{"compound": "ordered In0.25Ga0.75S", "space_group": "R3m, rhombohedral", "method": "rev-vdW-DF2", "formation energy [eV/atom]": -0.68}
{"compound": "BiTlLiCs", "space_group": "R3m, rhombohedral", "method": "MS2", "theoretical band gap [eV]": 0.40}
{"compound": "Tl2H4AsPO8", "space_group": "C2", "method": "r2SCAN", "remark": "doubtful", "hole mass (harmonic mean over directions) [m_e]": 2.475}
{"compound": "Pd3Si4", "space_group": "R-3m, rhombohedral", "system": "+1.2% biaxial strain in the (0001) plane", "method": "r2SCAN", "strain normal to the (0001) plane [%]": -0.972}
{"compound": "cassiterite (SnO2)", "system": "+0.75% shear strain between [110] and [001]", "method": "PBEsol+D3", "energy relative to the unstrained cell [meV/atom]": 0.166, "shear stress [GPa]": 0.574}
{"compound": "AuSrO2", "space_group": "R-3m, rhombohedral", "method": "MACE-MPA-0 (machine-learned potential)", "elastic constant C44 [GPa]": 10.40, "Poisson's ratio (Hill average)": 0.349, "longitudinal speed of sound in a polycrystal [km/s]": 3.411, "transverse speed of sound in a polycrystal [km/s]": 1.643, "elastic Debye temperature [K]": 201.3}
{"compound": "CdLa2MnO6", "space_group": "R-3", "method": "mBEEF", "magnetic moment [μB/atom]": 0.30}
{"compound": "Ag4Pd5", "space_group": "I4/m, tetragonal", "method": "SevenNet-l3i5 (machine-learned potential)", "volume [Å³/atom]": 16.5}
{"compound": "C3F3BrN2S3", "space_group": "P21/m", "system": "on the lattice of C3H3BrN2S3", "method": "r2SCAN+D3(BJ)+SOC", "electron effective mass [m_e]": 2.81}
{"compound": "inverse perovskite AlTi3N", "method": "MACE-MPA-0 (machine-learned potential)", "formation energy [eV/atom]": -1.03}
{"compound": "Cr2Ca2N3", "space_group": "C2/m, monoclinic", "method": "r2SCAN", "density of states within about 0.2 eV of the Fermi level [states/eV per atom]": 0.521}
{"compound": "CsZnP", "space_group": "P-6m2", "system": "-2.4% uniaxial strain along [1-100], other dimensions held", "method": "PET-OMAD-S (machine-learned potential)", "energy relative to the unstrained cell [meV/atom]": 4.853, "uniaxial stress, positive in tension [GPa]": -2.436}